DFT results

amorphous In-Zn oxide (In:Zn = 1:2), In atom (with a share of the trapped electrons; neighbours O at 2.16, 2.16 and 2.28 Å; nearest metal Zn at 2.73 Å; 3.01 Å from the defect) at interstitial H (charge -1; as a hydroxyl; nearest metals In at 2.6 Å, Zn at 2.7 Å, In at 2.8 Å, Zn at 2.8 Å and Zn at 2.9 Å)
functional: r2SCAN meta-GGA
remark: not checked against measurements; a learned potential made the glass; metals trap two of the electrons, and in HSE06 such forms are almost never as stable as charge +1; includes a lasting rearrangement of the glass; without the cell's charged background, about 0.2 eV higher per unit of positive charge; with the core hole its sign may differ
In 1s XPS binding energy shift (initial-state approximation) referenced to the mean of all In sites in the defect-free film: 0.82 eV
ΔEB(In 1s, initial state) with respect to the same site in the defect-free cell: 0.67 eV

WCl4 adsorbed on W(110)
functional: r²SCAN+rVV10//rev-vdW-DF2
remark: the same calculation in rev-vdW-DF2 missed its lab check on binding energies
adsorption free energy in the harmonic approximation at 200 °C and 10 Pa: -4.11 eV
adsorption free energy in the harmonic approximation at 300 °C and 10 Pa: -3.81 eV
adsorption free energy in the harmonic approximation at 400 °C and 10 Pa: -3.52 eV

borophosphosilicate glass with a 3:2:14 molar ratio of boron to phosphorus to silicon (model composition Si28B6P4O75), one HCl molecule, transition state at the bottleneck of one simulation cell, in a ring of 5 Si, 1 B, 1 P and 7 O atoms, centered 2.22 Å from the nearest atom of the unperturbed glass, shortest contact H–O 2.19 Å
functional: r²SCAN+rVV10
remark: the glass is a bond-switching model; for the intact gas, which may also react with the glass
highest harmonic eigenfrequency of the guest with the glass immobilised: 2830 cm^-1
rigid-host harmonic frequency ω of guest mode 2 (in descending order of frequency): 430 cm^-1
harmonic wavenumber ν̃ of the 3rd highest guest mode in a rigid glass matrix: 340 cm^-1
harmonic wavenumber ν̃ of the 4th highest guest mode in a rigid glass matrix: 250 cm^-1
harmonic wavenumber ν̃ of the 5th highest guest mode in a rigid glass matrix: 180 cm^-1

an adlayer of atomic C on Si-terminated C54-TiSi2(111), 1.36 nm² cell
functional: RPBE//rev-vdW-DF2
remark: not checked against measurements; the surface itself rearranges
average formation energy per adsorbed species at 5.1 per square nanometre, relative to CH4 and H2 in the gas phase: 2.04 eV
average formation energy per adsorbed species at 6.6 per square nanometre, relative to CH4 and H2 in the gas phase: 2.16 eV
average formation energy per adsorbed species at 10.3 per square nanometre, relative to CH4 and H2 in the gas phase: 2.36 eV
average formation energy per adsorbed species at 11.7 per square nanometre, relative to CH4 and H2 in the gas phase: 2.48 eV

polar orthorhombic (Pca21) ZrO2 with S on 3.12% of the anion sites, relaxed lattice, Zr32O62S2 simulation cell
functional: HSE06 hybrid DFT
mean static relative permittivity at constant strain: 25.8
low-frequency dielectric constant along [100], the long axis, at constant strain: 22.5
ε22^S (static): 27.4
static dielectric tensor component ε33 at fixed strain, with 3 along the polar axis c: 27.5

an extra Zr atom in amorphous TaN, relaxed from the largest voids, mean over sites
functional: r2SCAN meta-GGA
remark: a learned potential made the glass
Bader charge of Zr at its equilibrium site: 1.82 e
volume enclosed by the zero-flux surfaces around Zr at its equilibrium site: 12.5 Å³
magnetic moment on Zr at its relaxed site: 0.0 Bohr magnetons
dNN of Zr at its relaxed site: 2.17 Å

Ti3B4 in Immm, r2SCAN structure, axes a < b < c
functional: DFT (PBEsol)
ρ₀λ product along a (constant mean free path approximation): 8.60 ×10⁻¹⁶ Ω m²
ρ₀λ product along b (constant mean free path approximation): 19.0 ×10⁻¹⁶ Ω m²
ρλ along the c axis at constant λ: 21.1 ×10⁻¹⁶ Ω m²
ρλ product (constant mean free path, from the direction-averaged conductivity): 13.9 ×10⁻¹⁶ Ω m²

amorphous mixed oxide of indium, gallium and zinc in the atomic proportions 2:1:3, O vacancy (charge +1; the missing O was bonded to 2 In and 2 Zn; nearest metals Zn at 2.0 Å, In at 2.1 Å, In at 2.4 Å, Zn at 2.8 Å and In at 3.4 Å)
functional: LAK on r²SCAN geometries
remark: not checked against measurements; a learned potential made the glass; it may ionize in a larger cell; this form is never the stable one in HSE06
RMS field spread σB of the whole In, Ga and H EPR hyperfine pattern about its center of gravity: 420.5 mT
standard deviation σ of the entire In, Ga and H hyperfine pattern in ESR after removing the nucleus with the largest contribution: 21.4 mT
spin-density participation ratio normalised to a cell of about 160 atoms: 0.047